First-principles data

DFT-r2SCAN predicts that Ge2 In3 Ir1 Sc3 (P-62m) has an abs(C_Q) for In of 275 MHz, a highest-frequency In NQR line of 45.0 MHz, a principal component of the electric field gradient at the germanium site of -6.63 ×10²¹ V/m², a germanium electric field gradient (EFG) asymmetry parameter of 0.00, an abs(C_Q) for Ge of 31.4 MHz and a highest-frequency Ge NQR line of 5.24 MHz.

r2SCAN+rVV10 gives TlAg2YBr6 (R3) a hole eff. mass (ab plane) of 1.4 m₀ and an effective hole mass along the crystallographic c axis of 0.88 m₀.

DFT-r2SCAN gives Ni2 Rh1 Zr1 (P4/mmm) a Re ε_r at 633 nm wavelength of 24 and an imaginary part of the dielectric function at 633 nm of 34.

DFT-HSE06 gives C10H12N4O2SZn (P-1) a computed bandgap of 2.88 eV.

DFT-r2SCAN predicts that zinc pyroarsenate (Zn2As2O7) (C2/c) has an energy separation ΔE to the next valence band of 0.21 eV.

DFT-r2SCAN predicts that Al2 As2 Ga2 O9 (Pbam) has an energy separation ΔE to the next valence band of 0.00 eV.

DFT-r2SCAN predicts that Co1 Fe1 Nb4 (I422) (remark: With all its spins parallel, the crystal lies 21 meV per spin above this order in r2SCAN, which is far less than in the model. So its spins don't follow the model, and none of these values can be relied on) has a mean Fe spin magnetic moment including the spin polarization it induces of 1.35 μB and a mean Co spin magnetic moment including the spin polarization it induces of 0.54 μB.

DFT-r2SCAN gives SrAu3Al2 (Cmcm) a Sr 4d partial density of states at the Fermi level per eV per Sr atom of 0.57, an Au 5d partial density of states at the Fermi level per eV per Au atom of 0.084 and an Al 3p partial density of states at the Fermi level per eV per Al atom of 0.45.